Computed values

Formula  Space group  Functional  Remark  Energy of formation [eV/atom]
Mg4Zn4S5Se3  R3m  r2SCAN+D3(BJ)  doubtful: it includes the strain energy of another functional's geometry  -1.25
Ga2NP  Pmn21  r2SCAN meta-GGA  -  -0.34
Lu2YBiO6  R3, rhombohedral  DFT (PBEsol)  -  -2.99
BaMgTl2Cl6  R-3, rhombohedral  GAM  -  -1.70